Simulation summary

Within HSE06, a 2D sheet of Ti$_2$N$_2$ClBr in Pmm2, no. 25 (3 layers) (remark: doubtful) is found to have an ionization energy of 6.12 eV.
Within HSE03, the (110) cubic aluminum nitride surface in F$\bar{4}$3m, no. 216 (9.3 Å film) is found to have an ionization energy of 6.39 eV. In the lab, AlN (P63mc) shows an ionisation energy of 9.5 eV (air-exposed epitaxial film, unchanged after sputter and anneal, synchrotron ARUPS).
Within HSE03, the (110) ordered PbS$_{0.5}$Se$_{0.5}$ surface in P4/mmm, no. 123 (11.9 Å film) is found to have an ionization energy of 4.47 eV.
Within HSE06@PBE, a 2D sheet of antimony(III) telluride in Pnma, no. 62 (2 layers) is found to have an ionization energy of 4.73 eV.
Within PBE+D3(BJ), the (010) GeSiN$_2$O surface in Cc, no. 9 (5.6 Å film) is found to have an ionization energy of 6.39 eV.
Within r2SCAN, the (010) ordered In$_{0.5}$Al$_{0.5}$N surface in Cm, no. 8 (8.3 Å film) is found to have an ionization energy of 5.44 eV.
A 2D sheet of gallium selenide was studied in r2SCAN, where its ionization energy equals 5.57 eV.
Within PBE0@PBE, the (11-20) surface of LiGaS2 in P3m1 (11.4 Å film) is found to have an ionization energy of 6.98 eV.
the (010) ZnCd$_2$MgS$_4$ surface in Cm, no. 8 (8.0 Å film) was studied in PBEsol+D3, where its ionization energy equals 6.32 eV.
Within r2SCAN, the (10$\bar{1}$0) wurtzite zinc sulphide surface (6.6 Å film) is found to have an ionization energy of 6.20 eV. Experimentally, ZnS (phase not stated) has an ionisation energy of 7.6 eV.
the (010) GaIn$_2$As$_2$Sb surface in Imm2, no. 44 (19.3 Å film) was studied in PBEsol, where its ionization energy equals 4.56 eV.
Within PBE, the (001) WHfO$_4$ surface in P2$_1$/c, no. 14 (7.7 Å film) is found to have an ionization energy of 3.88 eV.
the (100) ordered CdS$_{0.2}$Se$_{0.8}$ surface in Imm2, no. 44 (6.5 Å film) was studied in PBE, where its ionization energy equals 5.70 eV.
the (11$\bar{2}$0) ordered ZnS$_{0.5}$Se$_{0.5}$ surface in R3m, no. 160 (5.8 Å film) was studied in PBEsol, where its ionization energy equals 5.82 eV.
Within LDA, the (11$\bar{2}$0) CuPt-ordered GaP$_{0.5}$As$_{0.5}$ surface (8.0 Å film) is found to have an ionization energy of 5.16 eV.
Within PBEsol, a 2D sheet of ordered Sn$_{0.5}$Si$_{0.5}$P (remark: doubtful) is found to have an ionization energy of 5.50 eV.
The (100) surface of monoclinic Y2O3 in C2/m (11.3 Å film) was studied in PBE, where its ionization energy equals 4.93 eV.
Within PBE0@PBE, the (100) ZnCd$_2$S$_3$ surface in C2, no. 5 (18.0 Å film) is found to have an ionization energy of 7.10 eV.
the (001) beta-cesium chloride surface (7.1 Å film) was studied in HSE06, where its ionization energy equals 6.71 eV. When CsCl (Pm-3m) is measured, the ionisation energy is 7.71 eV (photoelectric threshold).
the (11$\bar{2}$0) Zn$_2$CdTe$_3$ surface in P3m1, no. 156 (8.7 Å film) was studied in PBE0@PBE, where its ionization energy equals 6.05 eV.
A sheet of Ga2TeSe in R3m (1 layer) was studied in HSE06@PBE (remark: doubtful), where its ionization energy equals 5.43 eV.
A (001) film of SnO2 (about 8 Å thick) was studied in PBEsol, where its ionization energy equals 6.46 eV.
The (100) surface of stishovite (SiO2) in P42/mnm (10.5 Å film) was studied in HSE06@PBE, where its ionization energy equals 10.01 eV. Measurements on SiO2 (amorphous) find an ionisation energy of 9.4 eV.
Within LDA, a 2D sheet of indium monoselenide in R3m, no. 160 (1 layer) is found to have an ionization energy of 6.23 eV.
Within PBE+D3, the (10-10) surface of wurtzite InP in P63mc (14.3 Å film) is found to have an ionization energy of 5.01 eV. Experiment gives InP (F-43m) an ionisation energy of 5.85 eV.
Within PBE+D3(BJ), a 2D sheet of ordered Sb$_2$Se$_{1.5}$Te$_{1.5}$ in Pm, no. 6 (1 layer) (remark: doubtful) is found to have an ionization energy of 5.42 eV.
A sheet of PtNiO4 in C2/m (1 layer) was studied in vdW-DF-C09, where its ionization energy equals 7.49 eV.
Within HSE06, the (110) copper aluminum ditelluride surface in I$\bar{4}$2d, no. 122 (8.5 Å film) is found to have an ionization energy of 5.61 eV.
the (100) ferroelectric orthorhombic hafnia surface (5.2 Å film) was studied in PBE, where its ionization energy equals 7.59 eV.
the (11$\bar{2}$0) wurtzite indium arsenide surface (10.7 Å film) was studied in HSEsol, where its ionization energy equals 5.47 eV. When InAs (F-43m) is measured, the ionisation energy is 5.3 eV (photoemission threshold).
Within LDA, a 2D sheet of bismuth telluride in R$\bar{3}$m, no. 166 (2 layers) is found to have an ionization energy of 5.23 eV. Experimentally, Bi2Te3 (R-3m) has an ionisation energy of 5.3 eV (photoemission threshold).
Within vdW-DF-cx, the (11$\bar{2}$0) Al$_2$CuAgO$_4$ surface in P$\bar{6}$m2, no. 187 (4.4 Å film) is found to have an ionization energy of 4.78 eV.